Crystal; Space group; System; Theory; Remark; Result
ferroelectric lithium tantalate; R3c; P_O, Δμi = 0 for all elements, relative to the elemental phases; r2SCAN with HSE06 band edges; "an unsure finite-size correction; not checked against measurements"; ground-state defect charge for EF − EV = Eg/2 7 e
extra Ni atom on the S side of free-standing Janus monolayer MoSSe in the 2H phase; -; -; r2SCAN+rVV10; -; charge state with the lowest formation energy at midgap EF 0.00 e
Se_S–V_S complex with both defects in the same S plane of free-standing monolayer 2H-MoS2; -; -; dielectric-dependent range-separated hybrid r2SCAN; a charge is only barely stable; "charge state with the lowest formation energy at midgap EF 0.00 e; highest accessible stable charge state q 1 e; lowest thermodynamically stable charge state -1 e"